Simulation summary

Th2Sc (space group I4/mmm) / isotropic Eliashberg theory in PBEsol / superconducting temperature by isotropic Eliashberg theory: 1.4 K
intermetallic NbPdCu4 (space group F-43m, No. 216) / isotropic Eliashberg theory in PBEsol / superconducting temperature by isotropic Eliashberg theory: 2.1 K
intermetallic Re2BeAl (space group P4mm, No. 99) / isotropic Eliashberg theory in PBEsol / superconducting temperature by isotropic Eliashberg theory: 0.1 K
Li4Ca3Si4 (lithium calcium silicide) (space group Immm, No. 71) / isotropic Eliashberg theory in PBEsol / superconducting temperature by isotropic Eliashberg theory: 5.3 K
N3OTi4 (space group R-3m, No. 166) / isotropic Eliashberg theory in r²SCAN / superconducting temperature by isotropic Eliashberg theory: 14.2 K
intermetallic LiPdTl2 (space group Fm-3m, No. 225) / isotropic Eliashberg theory in PBEsol / superconducting temperature by isotropic Eliashberg theory: 1.0 K
cubic Laves phase Ir2Y / isotropic Eliashberg theory in PBEsol / superconducting temperature by isotropic Eliashberg theory: 0.0 K [measured: superconducting temperature 2.18 K]
intermetallic Li3Al2 (space group R-3m, No. 166) / isotropic Eliashberg theory in PBEsol / superconducting temperature by isotropic Eliashberg theory: 0.0 K
RaAu (space group Cmcm) / isotropic Eliashberg theory in PBEsol / superconducting temperature by isotropic Eliashberg theory: 0.0 K
intermetallic Zr4IrCu (space group I422, No. 97) / isotropic Eliashberg theory in PBEsol / superconducting temperature by isotropic Eliashberg theory: 5.8 K
B2 LuZn (space group Pm-3m, No. 221) / isotropic Eliashberg theory in PBEsol / superconducting temperature by isotropic Eliashberg theory: 0.4 K
BaCuS2 (barium copper sulfide) (space group P4/nmm, No. 129) / isotropic Eliashberg theory in PBEsol / superconducting temperature by isotropic Eliashberg theory: 0.0 K
intermetallic Ni3CdZn2 (space group P4/mmm, No. 123) / isotropic Eliashberg theory in PBEsol / superconducting temperature by isotropic Eliashberg theory: 0.0 K
NaSrPt2H6 (sodium strontium platinum hydride) (space group P4/mmm, No. 123) / isotropic Eliashberg theory in r²SCAN / superconducting temperature by isotropic Eliashberg theory: 13.3 K
AcRu2As2 (actinium ruthenium arsenide) (space group I4/mmm, No. 139) / isotropic Eliashberg theory in PBEsol / superconducting temperature by isotropic Eliashberg theory: 3.2 K
CaHgPb6 (space group Fm-3m) / isotropic Eliashberg theory in PBEsol / superconducting temperature by isotropic Eliashberg theory: 1.8 K
RuCu2Be3 (space group P-3m1) / isotropic Eliashberg theory in PBEsol / superconducting temperature by isotropic Eliashberg theory: 1.8 K
Pd4BiAs3 (space group Imm2) / isotropic Eliashberg theory in PBEsol / superconducting temperature by isotropic Eliashberg theory: 0.6 K
intermetallic Li2ZnAl (space group F-43m, No. 216) / isotropic Eliashberg theory in PBEsol / superconducting temperature by isotropic Eliashberg theory: 0.0 K
intermetallic Sr3Ca (space group Pm-3m, No. 221) / isotropic Eliashberg theory in PBEsol / superconducting temperature by isotropic Eliashberg theory: 0.0 K
intermetallic Ra3Au2 (space group P4/mbm, No. 127) / isotropic Eliashberg theory in PBEsol / superconducting temperature by isotropic Eliashberg theory: 0.0 K
BaAu2Si2 (barium gold silicide) (space group I4/mmm, No. 139) / isotropic Eliashberg theory in r²SCAN / superconducting temperature by isotropic Eliashberg theory: 1.9 K
ZrTiAl6 (space group Fm-3m) / isotropic Eliashberg theory in PBEsol / superconducting temperature by isotropic Eliashberg theory: 0.2 K
BaPd (space group Cmcm) / isotropic Eliashberg theory in PBEsol / superconducting temperature by isotropic Eliashberg theory: 0.0 K
Zr2NbMoC4 (space group P-6m2) / isotropic Eliashberg theory in PBEsol / superconducting temperature by isotropic Eliashberg theory: 10.0 K
V6TcSi (vanadium technetium silicide) (space group Pm-3, No. 200) / isotropic Eliashberg theory in PBEsol / superconducting temperature by isotropic Eliashberg theory: 1.2 K
intermetallic PdBi (space group P6_3/mmc, No. 194) / isotropic Eliashberg theory in PBEsol / superconducting temperature by isotropic Eliashberg theory: 0.4 K [measured: PdBi (α, P21): superconducting temperature 3.7 K (single crystal, tunnel diode oscillator)]
intermetallic LaLuHg2 (space group Fm-3m, No. 225) / isotropic Eliashberg theory in PBEsol / superconducting temperature by isotropic Eliashberg theory: 1.9 K
intermetallic NaAgIn4Sn (space group P4/mmm, No. 123) / isotropic Eliashberg theory in PBEsol / superconducting temperature by isotropic Eliashberg theory: 2.7 K
PdAg2Au (space group P4/mmm) / isotropic Eliashberg theory in PBEsol / superconducting temperature by isotropic Eliashberg theory: 0.0 K
intermetallic Pt2NbAl (space group P6_3/mmc, No. 194) / isotropic Eliashberg theory in PBEsol / superconducting temperature by isotropic Eliashberg theory: 1.3 K
intermetallic LiMg2Tl (space group Fm-3m, No. 225) / isotropic Eliashberg theory in PBEsol / superconducting temperature by isotropic Eliashberg theory: 0.6 K